rutile SnO<sub>2</sub> with 3.1 substitutions per nm² (2 Cl for one O) on its originally clean (110) facet, 1.29 nm² cell by rev-vdW-DF2//r2SCAN+rVV10 (remark: sensitive to the slab's thickness) → vacuum-level shift ΔE<sub>vac</sub> from the unmodified surface, with the slab-interior potential as reference 0.36 eV
AlN(10-10), with one NH2 on each top Al and one H on each top N, after adsorbing 4.3 HCl per nm², 0.93 nm² cell by RPBE//r2SCAN+rVV10 → vacuum-level shift ΔE<sub>vac</sub> from the unmodified surface, with the slab-interior potential as reference 2.94 eV